crystal & system & functional & remark & substitution energy (against bulk In and bulk W) [eV] \\
\hline
indium in place of an tungsten atom in amorphous W₃₉Si₂₃N₃₈ & mean value over the sites sampled & RPBE on r2SCAN geometries & not checked against measurements; a learned potential made the glass & 1.31 \\